DFT results

| crystal | case | theory | remark | result |
|---|---|---|---|---|
| the reaction CH3C(O)O* → CH2C(O)O* + H* on Rh(111) | - | harmonic transition-state theory on r2SCAN+rVV10//rev-vdW-DF2 | the same calculation in rev-vdW-DF2 missed its lab check on barriers; the slab's lower magnetic state isn't used | base-10 logarithm of the forward reaction rate constant in s⁻¹ at 200 °C 4.1; base-10 logarithm of the forward reaction rate constant in s⁻¹ at 300 °C 5.5; base-10 logarithm of the forward reaction rate constant in s⁻¹ at 400 °C 6.6; common logarithm of the rate constant of the back reaction in s⁻¹ per site, at 300 °C and unit coverages 7.6 |
| bond scission of adsorbed CH3C(CH2)OH that gives CH3C(CH)OH* and H* on iridium (211) | - | harmonic transition-state theory on optB88-vdW//rev-vdW-DF2 | the same calculation in rev-vdW-DF2 missed its lab check on barriers | base-10 logarithm of the forward reaction rate constant in s⁻¹ at 200 °C 10.7; base-10 logarithm of the forward reaction rate constant in s⁻¹ at 300 °C 11.2; base-10 logarithm of the forward reaction rate constant in s⁻¹ at 400 °C 11.6; common logarithm of the rate constant of the back reaction in s⁻¹ per site, at 300 °C and unit coverages 6.7; log10 of the fraction of gas-phase collisions with the surface that lead to reaction at 300 °C 0.0 |
| bond scission of adsorbed COOH that gives CO2* and H* on molybdenum (111) | - | harmonic transition-state theory on RPBE//rev-vdW-DF2 | - | base-10 logarithm of the forward reaction rate constant in s⁻¹ at 200 °C 8.8; base-10 logarithm of the forward reaction rate constant in s⁻¹ at 300 °C 9.5; base-10 logarithm of the forward reaction rate constant in s⁻¹ at 400 °C 10.0; common logarithm of the rate constant of the back reaction in s⁻¹ per site, at 300 °C and unit coverages -1.0 |
| decomposition of adsorbed MoO2Cl to adsorbed MoOCl and adsorbed O on the silicon-terminated (10-11) face of hexagonal MoSi2 | - | harmonic transition-state theory on r2SCAN+rVV10//rev-vdW-DF2 | the same calculation in rev-vdW-DF2 missed its lab check on barriers; only an estimate, as no saddle converged | base-10 logarithm of the forward reaction rate constant in s⁻¹ at 200 °C 5.7; base-10 logarithm of the forward reaction rate constant in s⁻¹ at 300 °C 6.9; base-10 logarithm of the forward reaction rate constant in s⁻¹ at 400 °C 7.7; common logarithm of the rate constant of the back reaction in s⁻¹ per site, at 300 °C and unit coverages 7.5 |
| the reaction SiF3N(CH3)2* → SiF2N(CH3)2* + F* on Si-terminated C54-TiSi2(111) | - | harmonic transition-state theory on r2SCAN+rVV10//rev-vdW-DF2 | the same calculation in rev-vdW-DF2 missed its lab check on barriers; the saddle is mainly another motion than the bond's breaking | base-10 logarithm of the forward reaction rate constant in s⁻¹ at 200 °C 2.3; base-10 logarithm of the forward reaction rate constant in s⁻¹ at 300 °C 3.8; base-10 logarithm of the forward reaction rate constant in s⁻¹ at 400 °C 4.9; common logarithm of the rate constant of the back reaction in s⁻¹ per site, at 300 °C and unit coverages 2.4; log10 of the fraction of gas-phase collisions with the surface that lead to reaction at 300 °C -8.8 |
| reaction Ru(dmbd)(CO)3* → Ru(dmbd)(CO)2* + CO* on Ru(0001) precovered with 7.5 NH per nm² | 1.59 nm² cell, dmbd: 2,3-dimethylbutadiene | harmonic transition-state theory on rev-vdW-DF2 | this method missed its lab check on clean surfaces' barriers; may be too fast, as any rise to the separated fragments isn't counted | base-10 logarithm of the forward reaction rate constant in s⁻¹ at 200 °C 12.5; base-10 logarithm of the forward reaction rate constant in s⁻¹ at 300 °C 12.7; base-10 logarithm of the forward reaction rate constant in s⁻¹ at 400 °C 12.9; log10 of the reactive sticking coefficient at 300 °C, neglecting site blocking by the layer 0.0 |
| reaction CH3* → CH2* + H* on Al-terminated θ-CuAl2(001) precovered with 4.1 CH3 per nm² | supercell area of 1.46 nm² | harmonic transition-state theory on rev-vdW-DF2 | this method missed its lab check on clean surfaces' barriers; the surface itself rearranges | base-10 logarithm of the forward reaction rate constant in s⁻¹ at 200 °C -1.5; base-10 logarithm of the forward reaction rate constant in s⁻¹ at 300 °C 0.9; base-10 logarithm of the forward reaction rate constant in s⁻¹ at 400 °C 2.7; common logarithm of the rate constant of the back reaction in s⁻¹ per site, at 300 °C and unit coverages -0.9 |
| elementary step *Al(Me-amd)(C2H5) → *Al(Me-amd) + *C2H5 over Al/Sc-terminated Al3Sc(111) | Me-amd: N,N'-dimethylacetamidinate | harmonic transition-state theory on r2SCAN+rVV10//rev-vdW-DF2 | the same calculation in rev-vdW-DF2 missed its lab check on barriers | base-10 logarithm of the forward reaction rate constant in s⁻¹ at 200 °C 2.1; base-10 logarithm of the forward reaction rate constant in s⁻¹ at 300 °C 4.0; base-10 logarithm of the forward reaction rate constant in s⁻¹ at 400 °C 5.3; common logarithm of the rate constant of the back reaction in s⁻¹ per site, at 300 °C and unit coverages 6.8 |
| SiO* → O* + Si* on the Si-terminated (10-12) surface of TaSi2 | - | harmonic transition-state theory on r2SCAN+rVV10//rev-vdW-DF2 | the same calculation in rev-vdW-DF2 missed its lab check on barriers | base-10 logarithm of the forward reaction rate constant in s⁻¹ at 200 °C 7.8; base-10 logarithm of the forward reaction rate constant in s⁻¹ at 300 °C 8.7; base-10 logarithm of the forward reaction rate constant in s⁻¹ at 400 °C 9.3; log10 of the fraction of gas-phase collisions with the surface that lead to reaction at 300 °C 0.0 |
| elementary step RuH(PF3)3* → RuH(PF3)2* + PF3* on the Ru/Si-terminated (110) surface of RuSi in the CsCl structure type | - | harmonic transition-state theory on optB88-vdW//rev-vdW-DF2 | the same calculation in rev-vdW-DF2 missed its lab check on barriers | base-10 logarithm of the forward reaction rate constant in s⁻¹ at 200 °C 3.7; base-10 logarithm of the forward reaction rate constant in s⁻¹ at 300 °C 5.3; base-10 logarithm of the forward reaction rate constant in s⁻¹ at 400 °C 6.3; common logarithm of the rate constant of the back reaction in s⁻¹ per site, at 300 °C and unit coverages 4.5 |
| reaction Hf(N(CH3)2)N* → HfN* + N(CH3)2* on Hf/N-terminated HfN(100) | - | harmonic transition-state theory on rev-vdW-DF2 | this method missed its lab check on barriers; the program warned about an electronic state | base-10 logarithm of the forward reaction rate constant in s⁻¹ at 200 °C 3.2; base-10 logarithm of the forward reaction rate constant in s⁻¹ at 300 °C 4.9; base-10 logarithm of the forward reaction rate constant in s⁻¹ at 400 °C 6.1; common logarithm of the rate constant of the back reaction in s⁻¹ per site, at 300 °C and unit coverages 8.4 |
| CCCHCCC* → CCHCC* + C2* on Al/Ir-terminated IrAl(110) | - | harmonic transition-state theory on r2SCAN+rVV10//rev-vdW-DF2 | the same calculation in rev-vdW-DF2 missed its lab check on barriers | base-10 logarithm of the forward reaction rate constant in s⁻¹ at 200 °C -1.9; base-10 logarithm of the forward reaction rate constant in s⁻¹ at 300 °C 0.7; base-10 logarithm of the forward reaction rate constant in s⁻¹ at 400 °C 2.5; common logarithm of the rate constant of the back reaction in s⁻¹ per site, at 300 °C and unit coverages 0.0 |
| the reaction CH2CH* → C2H2* + H* on N-terminated ε-TaN(10-11) | - | harmonic transition-state theory on optB88-vdW//rev-vdW-DF2 | the same calculation in rev-vdW-DF2 missed its lab check on barriers; the barrier may be too low, as DFT didn't follow the whole path | base-10 logarithm of the forward reaction rate constant in s⁻¹ at 200 °C 10.5; base-10 logarithm of the forward reaction rate constant in s⁻¹ at 300 °C 11.0; base-10 logarithm of the forward reaction rate constant in s⁻¹ at 400 °C 11.4; common logarithm of the rate constant of the back reaction in s⁻¹ per site, at 300 °C and unit coverages 2.3 |
| Al(CH3)2Cl(a) → Al(CH3)2(a) + Cl(a) on the Al-terminated (110) face of Al3Ti | - | harmonic transition-state theory on RPBE//rev-vdW-DF2 | an adsorbate has partly split; only an estimate, as no saddle converged | base-10 logarithm of the forward reaction rate constant in s⁻¹ at 200 °C 13.0; base-10 logarithm of the forward reaction rate constant in s⁻¹ at 300 °C 13.0; base-10 logarithm of the forward reaction rate constant in s⁻¹ at 400 °C 12.9 |
| AlHBr(a) → AlH(a) + Br(a) on the Al-terminated (110) face of Al3Ta | - | harmonic transition-state theory on optB88-vdW//rev-vdW-DF2 | the same calculation in rev-vdW-DF2 missed its lab check on barriers | base-10 logarithm of the forward reaction rate constant in s⁻¹ at 200 °C 7.7; base-10 logarithm of the forward reaction rate constant in s⁻¹ at 300 °C 8.6; base-10 logarithm of the forward reaction rate constant in s⁻¹ at 400 °C 9.2; common logarithm of the rate constant of the back reaction in s⁻¹ per site, at 300 °C and unit coverages 11.4 |
| reaction Ti(CH3CH(CH3)OH)N* → TiN* + CH3CH(CH3)OH* on N/Ti-terminated TiN(100) | - | harmonic transition-state theory on RPBE//rev-vdW-DF2 | - | base-10 logarithm of the forward reaction rate constant in s⁻¹ at 200 °C 5.8; base-10 logarithm of the forward reaction rate constant in s⁻¹ at 300 °C 6.9; base-10 logarithm of the forward reaction rate constant in s⁻¹ at 400 °C 7.7; common logarithm of the rate constant of the back reaction in s⁻¹ per site, at 300 °C and unit coverages 11.6 |
| bond scission of adsorbed CH2CHC that gives CHCHC* and H* on cobalt (0001) | - | harmonic transition-state theory on r2SCAN+rVV10//rev-vdW-DF2 | the same calculation in rev-vdW-DF2 missed its lab check on barriers | base-10 logarithm of the forward reaction rate constant in s⁻¹ at 200 °C 7.3; base-10 logarithm of the forward reaction rate constant in s⁻¹ at 300 °C 8.3; base-10 logarithm of the forward reaction rate constant in s⁻¹ at 400 °C 9.1; common logarithm of the rate constant of the back reaction in s⁻¹ per site, at 300 °C and unit coverages 8.3 |
| elementary step CH2CH* → CH2* + CH* over (Ni,Si)-terminated NiSi(010) indexed with b < a < c | - | harmonic transition-state theory on RPBE//rev-vdW-DF2 | the surface itself rearranges; the barrier may be too low, as DFT didn't follow the whole path | base-10 logarithm of the forward reaction rate constant in s⁻¹ at 200 °C -1.2; base-10 logarithm of the forward reaction rate constant in s⁻¹ at 300 °C 1.3; base-10 logarithm of the forward reaction rate constant in s⁻¹ at 400 °C 3.1; common logarithm of the rate constant of the back reaction in s⁻¹ per site, at 300 °C and unit coverages -1.6 |